DFT results

According to r2SCAN+rVV10, a Mn-for-Hf substitution in 1T-hafnium disulfide has a Bader charge on Mn for defect charge state q = 0 of 1.37 e and a Bader charge on Mn for defect charge state q = -1 of 1.35 e.

At the r2SCAN level, a Mn-for-Al substitution in ordered Ga<sub>0.875</sub>Al<sub>0.125</sub>As (#216) (alloy with ordered site occupancies) shows a Bader charge on Mn for defect charge state q = 0 of 0.94 e and a Bader charge on Mn for defect charge state q = -1 of 0.94 e.

At the r2SCAN level, a Mn-for-Al substitution in ordered AlSb<sub>0.125</sub>As<sub>0.875</sub> (#216) (ordered alloy, 16e site, 3 As + 1 Sb neighbours at a mean 2.49 Å) shows a Bader charge on Mn for defect charge state q = 0 of 0.88 e and a Bader charge on Mn for defect charge state q = -1 of 0.89 e.

According to r2SCAN, a Mn-for-Ge substitution in rutile germanium dioxide (#136) (remark: this charge state isn't settled) has a Bader charge on Mn for defect charge state q = -1 of 1.89 e.